Computed values

In2B3Sb5 in R3m, no. 160 | PET-MAD-S 1.6 (machine-learned potential) | volume: 24.2 A^3/atom
HfTiBS in P63mc, no. 186 | HSE06 (remark: without LO-TO splitting) | ω_max(Γ): 613 cm-1
TaCo3S4 in P-43m | LDA (remark: not the ground state) | density of states within about 0.2 eV of the Fermi energy: 1.141 states/eV per atom | degree of spin polarisation around E_F: -47.49 % | maximum site-projected spin moment: 1.616 μ_B
Ag2SnH6 in Fm-3m | PBEsol | E_form: 0.75 eV atom⁻¹